{"formula": "CNaNpO5 (010)", "sg": "#31", "case": "NaO2-terminated, with O beneath", "xc": "r2SCAN", "μ_loc (topmost Np atoms) [Bohr magnetons]": 1.52}
{"formula": "cubic CuLaO3 (221)", "case": "terminated by a half layer of CuO2, with LaO beneath", "xc": "r2SCAN", "μ_loc (topmost Cu atoms) [Bohr magnetons]": 0.38}
{"formula": "C11b Al2Fe (001)", "case": "Al-terminated, with Fe beneath", "xc": "r2SCAN", "μ_loc (topmost Fe atoms) [Bohr magnetons]": 1.32}
{"formula": "CoCr2Se4", "sg": "C2/m", "case": "(110) surface, ending in Se over Cr", "xc": "r2SCAN", "μ_loc (topmost Cr atoms) [Bohr magnetons]": 2.83, "μ_loc (topmost Co atoms) [Bohr magnetons]": 2.27}